Simulation summary

formula & space group & theory & electron effective mass [electron masses] \\
\hline
tetragonal ordered NaIn$_{0.5}$Ga$_{0.5}$Se$_2$ & I-4 & r2SCAN+D3(BJ)-ATM+SOC & 0.25 \\
cubic Pt$_3$NiTi$_4$Ge$_4$ & P-43m & HISS & 0.95 \\